DFT results

We ran r2SCAN on monoclinic Sr3Zn4Si2 (C2/m, No. 12) and found that its lattice constant a is 11.72 Å, its lattice constant b is 4.315 Å, its lattice parameter c is 8.785 Å, its density is 4.417 g cm⁻³, its average nearest-neighbor distance is 2.751 Å and its ∠(a, c) of the conventional cell is 100.8 degrees.
We ran r2SCAN on V4Ga2GeC (P-3m1) and found that its density is 6.779 g cm⁻³, its average nearest-neighbor distance is 2.410 Å, its lattice constant a is 2.849 Å, its lattice parameter c is 14.91 Å and its avg. 1NN shell distance (V site) is 2.603 Å.
We ran r2SCAN on hexagonal Y3CuAg2Sn3 (P-62m, No. 189) and found that its cell volume per atom is 22.7 A^3/atom.
When hexagonal CrNi3 (P63/mmc, No. 194) is calculated with v2-sregTM (remark: not the ground state), the theoretical band gap E_g is 0.00 eV.